First-principles data

compound	space group	case	theory	remark	result
monoclinic hafnia	P21/c	V_O-La_Hf, charge 0, spin 1/2, on the O site with 3 Hf at a mean 2.08 Å, about C1 symmetry, nucleus: Hf with 7 O at 2.03 to 2.26 Å, 3.52 Å from the atom with the most spin	DD-PBE0 on HSE06 geometries	-	Voronoi spin population of the atom 0.005 electrons
clean TiN(100) surface	-	C atom (bonded to 3 H and Al) of intact adsorbed AlMe3, coverage 0.86 per nm²	r²SCAN on r²SCAN+rVV10 geometries	-	net Bader charge of the carbon atom in the ground state -0.72 e
alpha-aluminum oxide	-	point defect In_Al, charge 0, atom: Al with 6 O at 1.86 to 1.96 Å, 3.7 Å from the defect	PBEsol ΔSCF on r²SCAN geometries	such values missed their lab check, which had only other elements	Al 2p core-level shift relative to the perfect crystal 0.05 eV
an isolated pair of neutral Na and Tl atoms	-	lowest electronic state found, spin-unrestricted	scalar-relativistic r²SCAN	-	2M_S at R = 0.6 Å 0.00; 2M_S at R = 0.7 Å 0.00; 2M_S at R = 0.8 Å 0.00; 2M_S at R = 0.9 Å 2; 2M_S at R = 1.1 Å 2; 2M_S at R = 1.2 Å 2
cyclo[CH(SiH)CHCHCHCH] adsorbed on Co/Si-terminated CoSi2(110)	-	-	rev-vdW-DF2	-	maximum C–C bond distance in the adsorbate 1.55 Å
second transition state in the aqueous oxidation of the Ge-Si bond of Ge(OH)3-SiH3 (a cluster model of SiGe) by H2O2	-	3 further explicit waters, etchant at 1 mol/L, multistep oxidation; at this point: Ge-Si breaks and H transfer	ωB97M-V/SMD//B3LYP-D4	-	Wiberg bond index of the Ge–Si bond to the leaving group 0.62; IAO partial charge of the central Ge 1.11 e; leaving-silicon IAO charge 0.69 e
free-standing (110) slab of monoclinic (P21/c) Hf0.5Zr0.5O2 with 7 cation layers	-	Hf and Zr in alternate planes, bare	r²SCAN+rVV10	not checked against measurements	average cation Bader charge in cation layer 1 (counted from the surface with the higher vacuum level) 2.57 e; average cation Bader charge in cation layer 2 (counted from the surface with the higher vacuum level) 2.65 e; average cation Bader charge in cation layer 3 (counted from the surface with the higher vacuum level) 2.66 e; average cation Bader charge in cation layer 4 (counted from the surface with the higher vacuum level) 2.66 e; average cation Bader charge in cation layer 5 (counted from the surface with the higher vacuum level) 2.66 e; average cation Bader charge in cation layer 6 (counted from the surface with the higher vacuum level) 2.64 e
CH2OH* → CHOH* + H* on Pt(111)	-	-	r²SCAN+rVV10//rev-vdW-DF2	the same calculation in rev-vdW-DF2 missed its lab check	barrier height from the adsorbed reactant to the transition state 0.49 eV
H-containing amorphous SiOCN (11 at.% H, simulated as Si40O40N18C10H14)	-	one N2 molecule, at one cell's bottleneck, in a ring of 8 Si, 1 C, 2 N and 5 O atoms, centred 2.14 Å from the nearest atom of the undisturbed glass, closest contact N to H 2.38 Å	PBE0-D3(BJ) on r²SCAN+rVV10 geometries	not checked against measurements; the glass is a bond-switching model; for the intact gas, which may also react with the glass	permeation activation energy EP (maximum along the most favorable pathway through the glass, measured from the free gas) 0.31 eV; diffusion activation energy ED (maximum along the most favourable pathway through the glass, measured from the most stable site) 0.58 eV
non-crystalline SiO2 with 4.1 surface OH groups per square nanometer	-	bis(cyclopentadienyl)ruthenium adsorbed on a full inhibitor layer of acetic acid (bound by AcOH + OH* → C2H3O2* + H2O; 3.4 per nm²), less one molecule per cell,, 1.45 nm² cell, gas at 10 Pa	transition-state theory on HSE06-D3(BJ)//r²SCAN+rVV10	not checked against measurements; one patch of a glass that a learned potential made; the slab has a lower form; with estimated vibrations	base-10 logarithm of the equilibrium fractional coverage of the intact adsorbate at 250 °C, without reactions -6.6
Si-N bond scission by aqueous HF in Si(NH2)2F-NHSiH3 (a model cluster for Si3N4)	-	2 further explicit waters, etchant at 1 mol/L, associative path	PBE0-D3(BJ)/SMD//B3LYP-D4	this method missed its lab check; in ωB97M-V/SMD it lies below a neighboring minimum, so is no barrier from that side	ΔG of TS1 for Si-F bond formation at 25 °C with respect to the separate reactants 24.3 kJ/mol; ΔG‡ for H transfer via TS3 measured from the separated reactants at 25 °C -33.5 kJ/mol
oxygen interstitial in an asymmetric Σ27 CSL boundary of fcc copper, misorientation angle 35.4°, boundary planes (1 -4 1)/(-11 -4 5)	-	site ranked 2 of 91 from the most stable by a learned potential, 1.23 solute atoms per nm²	DFT (PBEsol)	not checked against measurements	ΔE_seg (reference: solute at its most stable site in bulk Cu, negative = favourable) -1.37 eV
clean NiAl(110) surface	-	surface Al atom (bonded to 6 Ni and 4 Al, and to O of the adsorbate; level with the adsorbate-free surface's top heavy atom; one of 2 alike) beside reacted N2O (split into N2 (on Ni) and O (on Al and Ni)), coverage 1.08 per nm²	r²SCAN ΔSCF on r²SCAN+rVV10 geometries	its lab check passed, but had no case like this; its calibration, in a metal, may not carry over; other products may be lower	BE(Al 2p3/2) relative to the Fermi edge with single-line experimental calibration 72.78 eV
iridium–bismuth neutral-atom pair in isolation	-	lowest electronic state found, relative to the separate atoms	scalar-relativistic ωB97M-V	not checked against measurements; lacks spin-orbit coupling, which matters here	interatomic potential at 2 Å 0.946 eV; interatomic potential at 2.2 Å -1.454 eV; interatomic potential at 2.4 Å -2.156 eV
Mo(110) surface carrying 14.3 adsorbed chlorine atoms per nm², with no termination before adsorption	-	reaction 1/2 Cl2(g) → Cl(surface), 0.84 nm² cell	r²SCAN+rVV10	this method missed its lab check; a rebuilt layer, which a real surface needn't reach	ΔEr averaged over coverage from 0 to this value -2.31 eV; mean energy change of the reaction on going from 10.7 nm⁻² to this coverage -1.07 eV
Ca5Au3	I4/mcm	r2SCAN structure	hybrid DFT (HSE06)	-	vF (Fermi-surface average) 5.24 ×10⁵ m/s